According to ωB97X-D3(BJ), gaseous TiO⁺ (doublet, cation of: titanium monoxide) has a Hirshfeld atomic charge of Ti of 1.29 e, a Hirshfeld atomic charge of O of -0.29 e, a Hirshfeld spin density on Ti of 1.07 and a Hirshfeld spin density on O of -0.07.

At the TASK on r2SCAN geometries level, InP (F-43m) with Ge on 3.7% of the P sites (7.3×10²⁰ cm⁻³) (periodic array of neutral dopants, at the undoped r2SCAN+rVV10 lattice, no spin-orbit coupling) (remark: not checked against measurements) shows a ΔEV on doping (host-core aligned) of 0.261 eV, a Bloch spectral weight of the VB edge of 73 %, an atom-projected weight of Ge at the valence band edge EV of 15 %, a CBM shift upon doping, with host-core alignment of 0.063 eV, a remaining spectral weight at the bottom of the conduction band of 97 % and an atom-projected weight of Ge at the conduction band edge EC of 0.9 %.

At the DFT (r2SCAN) level, an O atom (bonded to 2 In and 2 Ga; 2.71 Å from the defect) at interstitial H (charge +1; as a hydroxyl; nearest metals Ga at 2.5 Å, Ga at 2.6 Å, In at 2.7 Å, In at 3.0 Å and In at 3.0 Å) in amorphous In-Ga oxide (In:Ga = 1:1) (remark: not checked against measurements; a learned potential made the glass; without the cell's charged background, about 0.2 eV higher per unit of positive charge; with the core hole its sign may differ) shows an initial-state contribution to the O 1s binding energy shift from the average over O atoms in the defect-free film of 0.07 eV and an initial-state O 1s core-level shift (CLS) from the same atom's binding energy in the pristine structure of 0.16 eV.

At the RPBE + dilute-defect thermodynamics level, AlPd [P2_13] (0.2 at.% excess Pd) (remark: the same calculation in r2SCAN missed its lab check on diffusion in compounds) shows an effective activation energy for Al vacancy-mediated diffusion at 300 °C (formation + migration) of 1.78 eV, an effective activation energy for Pd vacancy-mediated diffusion at 300 °C (formation + migration) of 3.95 eV, an Arrhenius activation energy of Al antisite-vacancy pair diffusion at 300 °C, including defect formation and migration of 6.85 eV, an Arrhenius activation energy of Pd antisite-vacancy pair diffusion at 300 °C, including defect formation and migration of 1.67 eV, an effective Ea of diffusion by the divacancy mechanism at 300 °C, sum of formation and migration energies of 3.58 eV and an effective activation energy for diffusion via the Al interstitial at 300 °C (formation + migration) of 4.23 eV.

At the r2SCAN+rVV10 level, SiMe2(NMe2)2 adsorbed on bare Cu(111) (coverage 1.14 per nm², intact) shows a total Bader charge summed over the adsorbate atoms, net of nuclear charge of 0.01 e and an adsorption-induced work function change of -1.92 eV.

According to HSE06-D3//r2SCAN+rVV10, HfBr4 adsorbed on amorphous Si3N4 with 4.3 NH2 and 4.3 NH per nm² (coverage 0.86 per nm², intact) (remark: not checked against measurements; one small patch, and a learned potential made the glass; the surface is metastable, as it has a lower form; at best metastable, as a reacted form is lower in r2SCAN+rVV10) has an energy of adsorption, negative when adsorption is favorable of -2.45 eV.

At the binary-encounter-Bethe (BEB) theory on Hartree-Fock orbitals with an ωB97M-V threshold level, gaseous MoO(acac)2 (name: bis(acetylacetonato)oxomolybdenum) (remark: not checked against measurements; its ionization threshold is unsure; Hartree-Fock's electronic state may differ from DFT's) shows a ⟨σ_ion v⟩ for Maxwellian electrons at kT_e = 2 eV of 1.5e-15 m³/s, a ⟨σ_ion v⟩ for Maxwellian electrons at kT_e = 3 eV of 8e-15 m³/s, a ⟨σ_ion v⟩ for Maxwellian electrons at kT_e = 5 eV of 4.2e-14 m³/s and a ⟨σ_ion v⟩ for Maxwellian electrons at kT_e = 10 eV of 2.1e-13 m³/s.

At the HSE06-D3(BJ)//r2SCAN+rVV10 level, the reaction [C5H7O2]* + HfCp(NMe2)3 → NMe2* + [C5H7O2]Hf(C5H5)(NMe2)2* (HfCp(NMe2)3 = (cyclopentadienyl)tris(dimethylamido)hafnium) at a full inhibitor layer of acetylacetone (enol) (bound by Hacac + OH* → C5H7O2* + H2O; 3.3 per nm²) on amorphous HfO2 surface with an OH density of 6.7 nm⁻² (1.19 nm² cell) (remark: not checked against measurements; one patch of a glass that a learned potential made) shows an E(adsorbed products) − E(separated reactants) of 0.44 eV.

At the r2SCAN+rVV10 level, anatase-type TiO2 with Zr occupying 2 of the Ti sites in 8 formula units (one quasi-random cell, stress-free, space group P-1) (remark: not checked against measurements) shows an effective coordination number (ECN) of zirconium of 5.9, a Δr_max(Zr) from the ideal site of 0.07 Å and a Δr_max(O) from the ideal site of 0.16 Å.

According to CCSD(T)//ωB97X-D3(BJ), cleavage of the SiF4–NH3 bond in gas-phase SiF4(NH3) (remark: not checked against measurements) has a 0 K bond dissociation energy of 0.26 eV.

According to r2SCAN+rVV10//rev-vdW-DF2, SiCl2F2_ad → SiClF2_ad + Cl_ad on PtSi (011) (Si-terminated, axes b < a < c) (remark: not checked against measurements) has a ΔE_rxn (species adsorbed separately) of -1.55 eV.

According to r2SCAN ΔSCF, an O atom (neighbours In at 2.04 Å (which has 5 O), In at 2.07 Å (5 O), In at 2.16 Å (5 O); 2.89 Å from the defect) at an O vacancy (charge 0; the missing O was bonded to 4 In; nearest metals In at 1.6 Å, In at 2.1 Å, In at 2.1 Å and In at 2.7 Å) in a-In2O3 (remark: not checked against measurements; a learned potential made the glass; it may ionize in a larger cell) has a core-electron binding energy shift ΔCEBE of O 1s from the O mean in the defect-free film of 0.28 eV.

At the hybrid DFT (HSE06) level, the C-on-Si substitutional center near the interface of SiO2 with the polar basal planes of 4H-SiC (1.4 Å into the 4H-SiC from interface 2, the C face, (000-1), of 4H-SiC against SiO2, at a site bonded to 4 C) (remark: one site in one model; one charge is only metastable; includes a wider rearrangement of the stack; this method missed its lab check) shows a thermodynamic charge-state transition energy (-1/-2) measured from the valence band top of amorphous SiO2 of 5.69 eV and a conduction band minimum of amorphous SiO2 minus the (-1/-2) charge transition level of 1.78 eV.

At the harmonic transition-state theory on rev-vdW-DF2 level, SiHCl2_ads → SiCl2_ads + H_ads on silicon-terminated Mo5Si3(110) (remark: this method missed its lab check on barriers) shows a base-10 logarithm of the forward reaction rate constant in s⁻¹ at 200 °C of 5.9, a base-10 logarithm of the forward reaction rate constant in s⁻¹ at 300 °C of 7.2, a base-10 logarithm of the forward reaction rate constant in s⁻¹ at 400 °C of 8.2 and a log10 of the backward rate constant in site⁻¹ s⁻¹ at 300 °C and unit coverages of 5.8.

At the HISS level, Fe at the Al position (Fe_Al) in α-alumina [R-3c] (net spin 5 μB at charge 0 and 4 μB at charge -1) shows a generalized coordinate change ΔQ, charge states 0/-1 of 1.09 amu^½ Å and a max. atomic displacement, 0/-1 of 0.10 Å.

According to transition-state theory on rev-vdW-DF2//r2SCAN+rVV10, tetrakis(tert-butoxo)hafnium adsorbed on a full inhibitor layer of ethanol (bound by EtOH → C2H5O* + ½ H2; 5.7 per nm²) on clean Ru(0001) (1.57 nm² cell, gas at 10 Pa) (remark: not checked against measurements; with estimated vibrations) has a base-10 logarithm of the equilibrium fractional coverage of the intact adsorbate at 250 °C, without reactions of -10.9.

According to DFT (r2SCAN), B1-phase GaN with Ca occupying 25% and Hf occupying 25% of cation sites (stress-free, one quasi-random Ga24Ca12Hf12N48 cell) (remark: the same calculation in HSE06 missed its lab check) has a computed Eg (counting any defect levels) of 2.12 eV.

According to RPA@PBEsol//r2SCAN+rVV10, SiH2Cl2 adsorbed on clean cubic TaN(100) (distorted) (coverage 0.65 per nm², intact) (remark: not checked against measurements; the program warned about an electronic state; the thin slab distorts; the surface is metastable, as it has a lower form; at best metastable, as a reacted form is lower in r2SCAN+rVV10) has an energy of adsorption, negative when adsorption is favorable of -2.22 eV.

At the HISS level, a V_O + NH complex near the a-HfO2/a-In2O3 interface (5.4 Å into the amorphous HfO2 from interface 1) (remark: one site in one model; a nearby site is lower; a lower state of another sort isn't counted; a lower structure may be missing; not checked against measurements) shows an Eb(NH) (free-radical reference, EF = E_CBM of a-In2O3, positive if bound) of 4.88 eV.

According to DFT (r2SCAN), In at the Ga position next to a N vacancy defect (In_Ga–v_N) in gallium nitride (charge +1, atom: In with 3 N at 2.15 to 2.16 Å, part of the defect) (remark: the vacancy's electrons may be shared out unevenly) has a ground-state Bader charge of In of 1.00 e.

At the DLPNO-CCSD(T)/CBS//B3LYP-D4 plus ωB97M-V/SMD solvation with no outer waters and a literature proton hydration energy level, the aqueous equilibrium [SbF(OH)3]⁻ + H2O ⇌ [SbF(OH)4]²⁻ + H⁺ (remark: the same calculation in ωB97M-V/SMD missed its lab check; the method's mean absolute error on like measurements is 4.4 log units) shows a pKa (25 °C) of 27.5.

At the r2SCAN+rVV10 level, a Cl atom (bonded to Mo, and to 2 Ru of the surface; one of 2 alike) of intact adsorbed MoOCl4 on clean (110) surface of RuAl (coverage 1.00 per nm²) (remark: at best metastable, as a reacted form is lower) shows a bond distance R(Cl–Mo) of 2.65 Å, a distance from adsorbate Cl to the bonded surface Ru atom of 2.49 Å and a vertical position with respect to the top non-H surface atom prior to adsorption of 2.2 Å.

According to ωB97M-V/SMD//B3LYP-D4 with no outer waters, [PdCl4]²⁻(aq) (square planar, singlet) has a net atomic charge of palladium from intrinsic atomic orbitals of 0.66 e and a mean IAO partial charge on the Cl ligands of -0.66 e.

According to hybrid DFT (HSE06), O vacancy with added H near the amorphous Al2O3/amorphous InGaZn4O7 interface (0.1 Å into the amorphous Al2O3 from interface 1) (remark: one site in one model; a nearby site is lower; a lower state of another sort isn't counted; a lower structure may be missing; the passivant doesn't stay bonded at the defect; includes a wider rearrangement of the stack; not checked against measurements) has an energy released on binding a free H atom, with the Fermi level at the valence-band maximum of amorphous InGaZn4O7 of 4.41 eV and a binding energy of H relative to a free H atom (positive if bound), Fermi level at midgap of amorphous InGaZn4O7 of 3.18 eV.